Computed values

DFT (r2SCAN) run on zinc-blende GaAs finished: elongation of the equilibrium shape = 1, flatness of the equilibrium shape = 1, share of the equilibrium shape on its main form of face = 97 %, mean surface energy of the equilibrium shape = 0.725 J/m², formation energy of a 5 nm particle = -0.318 eV per atom, sphericity of the equilibrium shape = 0.91; vs observed: surface energy = 0.86 J/m² (zinc-blende, (110) face)
r2SCAN+rVV10 run on BaCu2GeS4 (space group P3121) finished: elongation of the equilibrium shape = 1, flatness of the equilibrium shape = 1.032, share of the equilibrium shape on its main form of face = 33 %, mean surface energy of the equilibrium shape = 0.70 J/m², formation energy of a 5 nm particle = -0.859 eV per atom, sphericity of the equilibrium shape = 0.95
DFT (r2SCAN) run on Ta2Te (tantalum telluride) (space group #129) finished: elongation of the equilibrium shape = 1, flatness of the equilibrium shape = 12.03, share of the equilibrium shape on its main form of face = 85 %, sphericity of the equilibrium shape = 0.40
r2SCAN+rVV10 run on ximengite (BiPO4) finished: elongation of the equilibrium shape = 1.16, flatness of the equilibrium shape = 1, share of the equilibrium shape on its main form of face = 51 %, mean surface energy of the equilibrium shape = 0.71 J/m², formation energy of a 5 nm particle = -2.030 eV per atom, sphericity of the equilibrium shape = 0.92
DFT (r2SCAN) run on benitoite-type BaSi4O9 (remark: with most of the surface rearranged) finished: elongation of the equilibrium shape = 1, flatness of the equilibrium shape = 1.08, share of the equilibrium shape on its main form of face = 74 %, mean surface energy of the equilibrium shape = 1.188 J/m², formation energy of a 5 nm particle = -2.977 eV per atom, sphericity of the equilibrium shape = 0.92
r2SCAN+rVV10 run on Sc11Ge10 (scandium germanide) (space group #139) finished: elongation of the equilibrium shape = 1, flatness of the equilibrium shape = 1.105, share of the equilibrium shape on its main form of face = 21 %, mean surface energy of the equilibrium shape = 1.46 J/m², formation energy of a 5 nm particle = -0.705 eV per atom, sphericity of the equilibrium shape = 0.98
DFT (r2SCAN) run on Y3ReC3 (yttrium rhenium carbide) (space group #63) finished: elongation of the equilibrium shape = 1.28, flatness of the equilibrium shape = 1.045, share of the equilibrium shape on its main form of face = 30 %, mean surface energy of the equilibrium shape = 1.46 J/m², formation energy of a 5 nm particle = -0.325 eV per atom, sphericity of the equilibrium shape = 0.88
DFT (r2SCAN) run on V2GaN (vanadium gallium nitride) (space group #194) finished: elongation of the equilibrium shape = 1.48, flatness of the equilibrium shape = 1, share of the equilibrium shape on its main form of face = 41 %, mean surface energy of the equilibrium shape = 1.823 J/m², formation energy of a 5 nm particle = -0.692 eV per atom, sphericity of the equilibrium shape = 0.93
r2SCAN+rVV10 run on In2BiSe (indium bismuth selenide) (space group #141) finished: elongation of the equilibrium shape = 1, flatness of the equilibrium shape = 1.1, share of the equilibrium shape on its main form of face = 26 %, mean surface energy of the equilibrium shape = 0.49 J/m², formation energy of a 5 nm particle = -0.197 eV per atom, sphericity of the equilibrium shape = 0.94
r2SCAN+rVV10 run on Be2SnSiAs4 (space group I-4) finished: elongation of the equilibrium shape = 1.05, flatness of the equilibrium shape = 1, share of the equilibrium shape on its main form of face = 36 %, mean surface energy of the equilibrium shape = 1.09 J/m², formation energy of a 5 nm particle = -0.089 eV per atom, sphericity of the equilibrium shape = 0.96
DFT (r2SCAN) run on Zr4Ir2N (zirconium iridium nitride) (space group #227) finished: elongation of the equilibrium shape = 1, flatness of the equilibrium shape = 1, mean surface energy of the equilibrium shape = 2.142 J/m², formation energy of a 5 nm particle = -0.922 eV per atom, sphericity of the equilibrium shape = 0.99
DFT (r2SCAN) run on CaZr3O (calcium zirconium oxide) (space group #63) finished: elongation of the equilibrium shape = 1.06, flatness of the equilibrium shape = 1.268, share of the equilibrium shape on its main form of face = 34 %, mean surface energy of the equilibrium shape = 1.16 J/m², formation energy of a 5 nm particle = -0.784 eV per atom, sphericity of the equilibrium shape = 0.93
DFT (r2SCAN) run on Co4Ir3 (space group R-3m) finished: elongation of the equilibrium shape = 1, flatness of the equilibrium shape = 1.08, mean surface energy of the equilibrium shape = 2.222 J/m², formation energy of a 5 nm particle = 0.287 eV per atom
DFT (r2SCAN) run on MoB-type WB finished: elongation of the equilibrium shape = 1.09, flatness of the equilibrium shape = 1, share of the equilibrium shape on its main form of face = 63 %, mean surface energy of the equilibrium shape = 2.586 J/m², formation energy of a 5 nm particle = -0.160 eV per atom, sphericity of the equilibrium shape = 0.91
DFT (r2SCAN) run on Y3InO6 (yttrium indium oxide) (space group #148) finished: elongation of the equilibrium shape = 1, flatness of the equilibrium shape = 1.04, share of the equilibrium shape on its main form of face = 33 %, mean surface energy of the equilibrium shape = 1.35 J/m², formation energy of a 5 nm particle = -3.199 eV per atom, sphericity of the equilibrium shape = 0.92
DFT (r2SCAN) run on Ta-Be-Al compound Ta4BeAl (space group #124) finished: elongation of the equilibrium shape = 1.03, flatness of the equilibrium shape = 1, share of the equilibrium shape on its main form of face = 36 %, mean surface energy of the equilibrium shape = 2.88 J/m², formation energy of a 5 nm particle = 0.107 eV per atom, sphericity of the equilibrium shape = 0.98